First-principles data

With HSE06 hybrid DFT, we obtain for H$_{\mathrm{i}}$-V$_{\mathrm{O}}$ in zincite (zinc oxide) (μ$_{tot}$(q = +3) = 0 μB, μ$_{tot}$(q = +2) = 1 μB, q = +3 in a metastable atomic configuration) (remark: one charge is never the lowest (negative U); the pair isn't bound at some charges) a transition level above valence band (+3/+2) of 1.27 eV and a transition level below conduction band (+3/+2) of 1.28 eV.